Formula  Space group  Case  Method  Result
Ni4BGe  P4/mmm  on the lattice of Ni4BSi  hybrid DFT (HSE06)  average DOS within approximately ±0.2 eV of the Fermi level 0.166 states/eV per atom
Au2Mg  P63/mmc  -  DFT-PBEsol  average DOS within approximately ±0.2 eV of the Fermi level 0.301 states/eV per atom
trigonal Ge3S2Se2Te2  P3m1  -  rev-vdW-DF2  computed band gap Eg 0.00 eV
Zn4InGaO7  P63/mmc  -  MACE-MPA-0+D3(BJ) (machine-learned potential)  elastic stiffness constant C44 41.94 GPa; polycrystalline Poisson's ratio ν (Hill average) 0.354; longitudinal acoustic velocity (polycrystalline average) 5.916 km/s; transverse acoustic velocity vT in polycrystalline form 2.813 km/s; Debye temperature from elastic constants 410.3 K
cadmium silicon diphosphide chalcopyrite  -  -  PET-MAD-S 1.6 (machine-learned potential)  volume per atom 21.3 A^3/atom
triclinic Al3GaP4S12Se4  P1  -0.5% biaxial strain in the (001) plane  DFT-PBEsol  hole effective mass (harmonic mean over directions) 0.772 m0; strain-induced change in total energy 0.222 meV atom⁻¹; ⟨σ∥⟩ (tension positive) -0.255 GPa
SrIn  Cmcm  -  DFT-PBEsol  computed band gap Eg 0.00 eV
orthorhombic In3GaAs2Sb2  Pmm2  -0.5% uniaxial strain along [010]  DFT-PBEsol  volume per atom 29.7 A^3/atom